Simulation summary

Calculations on a Ga atom (neighbours O at 1.88, 1.94, 2.02 and 2.05 Å; H at 1.59 Å; nearest metal Ga at 3.02 Å; 1.59 Å from the defect) at an O vacancy holding one H (charge -1; as H on metal; the missing O was bonded to 2 In and 2 Ga; nearest metals Ga at 1.8 Å, Ga at 2.3 Å, In at 2.5 Å, Zn at 3.4 Å and In at 3.5 Å) in a-InGaZnO<sub>4</sub> (cooling rate 270 K/ps) with HSE06 ΔSCF on r2SCAN geometries (remark: not checked against measurements; a learned potential made the glass; the structure isn't a minimum in HSE06; it may ionize in a larger cell; metals trap two of the electrons, and in HSE06 such forms are almost never as stable as charge +1; includes a lasting rearrangement of the glass; without the cell's charged background, about 0.2 eV higher per unit of positive charge) yield an E<sub>B</sub>(Ga 2p) − ⟨E<sub>B</sub>(Ga 2p, defect-free film)⟩ of -0.19 eV.